Calculated properties

one K adatom on unsupported monolayer 1H-MoS<sub>2</sub> with both S sites of one vertical column occupied by O, at its adsorption site; r2SCAN+rVV10 (remark: the spin state depends on the k-mesh); Hirshfeld magnetic moment of K: 0.00 μ_B; total magnetisation: 1 μ_B